Calculated properties

Within GGA-PBE, Si_Al in D03 triiron aluminide (substituted fraction x = 1/8) is found to have an electronic DOS in a window of about ±0.4 eV centered on the Fermi energy of 0.976 states/eV per atom, a near-E_F spin polarization of -15.98 %, a net spin magnetization integrated over the cell of 43.67 Bohr magnetons and a maximum local spin moment of 2.343 Bohr magnetons.